Crystal & Method & Valence offset (film less substrate) [eV] & Conduction offset (film less substrate) [eV] \\
\hline
Fd-3m ZnGa2O4(100) on Amm2 BaTiO3(100) & r2SCAN+rVV10 with HSE06 band edges & -1.67 & -0.77 \\
cubic GeTe(100)/cubic CaTe(100) interface & r2SCAN+rVV10 with HSE06 band edges & 0.81 & -0.93 \\